DFT results

crystal  space group  method  result
Ir$_{12}$Rh$_{3}$Ni  P4/mmm, No. 123  DFT-r2SCAN  density of states at the Fermi level with spin-orbit coupling 0.97 per eV per atom; cohesive energy with SOC 6.06 eV/atom
In$_{2}$Pt$_{3}$PdTe$_{6}$  P$\bar{3}$m1, No. 164  r2SCAN+rVV10  density of states at the Fermi level with spin-orbit coupling 0.34 per eV per atom
ScIr2Ga  Fm-3m  DFT-r2SCAN  density of states at the Fermi level with spin-orbit coupling 0.10 per eV per atom
SnNbTi  Cmcm, No. 63  DFT-r2SCAN  density of states at the Fermi level with spin-orbit coupling 0.50 per eV per atom
CoWP  P$\bar{6}$2m, No. 189  DFT-r2SCAN  density of states at the Fermi level with spin-orbit coupling 0.65 per eV per atom; cohesive energy with SOC 5.55 eV/atom
CrAgTl$_{2}$S$_{4}$  C2/c, No. 15  r2SCAN+rVV10  density of states at the Fermi level with spin-orbit coupling 0.25 per eV per atom
Ba3Cu2Au4  C2/m  DFT-r2SCAN  density of states at the Fermi level with spin-orbit coupling 0.36 per eV per atom
Rh5IrPt4  P4/mmm  DFT-r2SCAN  density of states at the Fermi level with spin-orbit coupling 1.39 per eV per atom; cohesive energy with SOC 5.36 eV/atom
Y5Ir2Ag  I4/mcm  DFT-r2SCAN  density of states at the Fermi level with spin-orbit coupling 0.71 per eV per atom
ScCuBi2  P4/nmm  DFT-r2SCAN  density of states at the Fermi level with spin-orbit coupling 0.33 per eV per atom
TlCu6S4  I4/mmm  DFT-r2SCAN  density of states at the Fermi level with spin-orbit coupling 0.42 per eV per atom
Co$_{6}$MoW  Pmm2, No. 25  DFT-r2SCAN  density of states at the Fermi level with spin-orbit coupling 0.80 per eV per atom